Q: What does rev-vdW-DF2 give for CH3I(ads) → CH3(ads) + I(ads) on CoSi(100) with mixed Co/Si termination?
A: The carbon-iodine distance in the activated complex (bond being broken) is 2.61 angstrom, the magnitude of the TS imaginary frequency with the slab atoms held fixed is 345 cm-1, the net adsorbate charge at the transition state from Bader analysis is -0.13 e and the ZPE correction to the forward barrier is -0.06 eV.

Q: What does rev-vdW-DF2 give for CH3I* dissociation to CH3* + I* at the (111) surface of molybdenum?
A: The carbon-iodine distance in the activated complex (bond being broken) is 2.38 angstrom, the magnitude of the TS imaginary frequency with the slab atoms held fixed is 104 cm-1, the net adsorbate charge at the transition state from Bader analysis is -0.25 e and the ZPE correction to the forward barrier is -0.04 eV.